Within r2SCAN+rVV10, monoclinic CsKHfS3 [C2/c] is found to have an electron mass 9° off the [10−1] direction of 1.1 mₑ, an electron mass 5° off the [101] direction of 2.3 mₑ and an electron effective mass along the b axis of 3.1 mₑ.

monoclinic RbVBP2O8(OH) [P2_1/c] was studied in r2SCAN+U, where its m_e*[001] equals 8.3 mₑ and its electron effective mass along the b axis equals 33 mₑ.

monoclinic KNa3Au2P2 [Pm] was studied in DFT (r2SCAN), where its electron effective mass along the b axis equals 0.098 mₑ, its effective mass m_n* for electrons 3° away from the c axis equals 0.48 mₑ and its effective mass of conduction electrons along a direction inclined 3° to the reciprocal lattice vector a* equals 0.81 mₑ.

Within DFT (r2SCAN), orthorhombic Sr3BCNCl2 [Pnma] is found to have an electron effective mass along the b axis of 0.44 mₑ, an electron effective mass along a of 0.74 mₑ and a m_e*[001] of 0.87 mₑ.